Calculated properties

The reaction AlCl3(g) → AlCl2* + Cl* (dissociative adsorption; AlCl2 goes to the Si atom and Cl to the C atom) at an atom of a step's edge and a top atom bonded to it (bare Si and bare C) on otherwise H-covered 4H-SiC(000-1) with bilayer steps (2.62 nm² cell) was studied in RPBE//r2SCAN+rVV10 (remark: r2SCAN+rVV10 missed its lab check on barriers), where its activation barrier (from the adsorbed state) equals 2.68 eV, its transition-state energy (relative to the separated reactants) equals 0.52 eV and its reverse barrier equals 0.60 eV.